crystal & space group & theory & theoretical band gap [eV] \\
\hline
hexagonal W3MoS4Se4 & P-6m2, No. 187 & HSE06 & 0.97 \\